monoclinic PdPt4 (C2/m), P = 12 GPa / OFR2 / electronic DOS in a window of about ±0.2 eV centered on the Fermi energy: 1.734 states/eV per atom
trigonal Hg2Zn4SeTe5 (P3m1) / DFT (PBEsol) / enthalpy of formation: -0.33 eV/atom